{"compound": "TiCl2", "space_group": "Fm-3m, cubic", "method": "PBE", "largest on-site spin moment [Bohr magnetons]": 1.442}
{"compound": "ScNiSb", "space_group": "F-43m, cubic", "system": "lattice parameters set to ScPdSb values", "method": "LDA (VWN)", "largest on-site spin moment [Bohr magnetons]": 0.000}
{"compound": "half-Heusler ZrCoSb", "space_group": "F-43m, cubic", "system": "lattice parameters set to ZrCoBi values", "method": "LDA", "largest on-site spin moment [Bohr magnetons]": 0.000}
{"compound": "HfNi2", "space_group": "Fd-3m", "system": "on the lattice of HfW2", "method": "PBEsol", "largest on-site spin moment [Bohr magnetons]": 0.000}
{"compound": "CsVBr3", "space_group": "P63/mmc, hexagonal", "measured": "ordered moment = 1.8 μB (CsNiCl3 type, for V, extrapolated to 0 K, neutron diffraction)", "method": "LDA", "largest on-site spin moment [Bohr magnetons]": 2.438}
{"compound": "perovskite KVF3", "method": "PBE+U", "remark": "not the ground state", "largest on-site spin moment [Bohr magnetons]": 2.603}
{"compound": "VTaO4", "space_group": "I-4m2, tetragonal", "method": "PBEsol", "remark": "doubtful", "largest on-site spin moment [Bohr magnetons]": 1.766}
{"compound": "rhombohedral double perovskite Ba2LaIrO6", "method": "SCAN", "largest on-site spin moment [Bohr magnetons]": 1.193}
{"compound": "Ti2Mg", "space_group": "P63/mmc, hexagonal", "system": "lattice parameters set to Ti2Ga values", "method": "PBEsol", "remark": "doubtful", "largest on-site spin moment [Bohr magnetons]": 0.111}
{"compound": "VCoSn", "space_group": "F-43m, cubic", "system": "lattice parameters set to NbCoSn values", "method": "LDA", "largest on-site spin moment [Bohr magnetons]": 0.000}